DFT results

Q: What does r2SCAN+rVV10 give for Cs4K3BaCl8 [R-3m]?
A: The permittivity at 633 nm (ε1) is 1.8 and the permittivity at 633 nm (ε2) is 0.16.

Task: estimate the r²SCAN result for Sc2FeAgC [P4/mmm].
Answer: mean interband ε2 from 800 to 2500 nm 23